1. hafnium(IV) oxide (Pca21), vacancy on the hafnium sublattice, net spin moment: 0 μB for charge -2, 1 μB for charge -3, metastable defect configuration for charge -3: HISS (remark: one charge is never the lowest (negative U)) mass-weighted displacement ΔQ between the charge states (-2/-3) 5.71 amu^½ Å, largest displacement of an atom between the charge states (-2/-3) 1.05 Å